When tetragonal ZrVAs [No. 139] is calculated with DFT (r2SCAN), the volume scaling exponent of the magnetic moment is 4.14 and the bulk modulus (K) is 145 GPa. When monoclinic CaBi2RuO8 [No. 10] is calculated with DFT (r2SCAN), the volume scaling exponent of the magnetic moment is 1.09 and the bulk modulus (K) is 131 GPa. When monoclinic BaFeN3 [No. 12] is calculated with DFT (r2SCAN), the volume scaling exponent of the magnetic moment is 0.32 and the bulk modulus (K) is 40.7 GPa. When V6FeGe [Pm-3] is calculated with DFT (r2SCAN), the volume scaling exponent of the magnetic moment is 4.47 and the bulk modulus (K) is 186 GPa.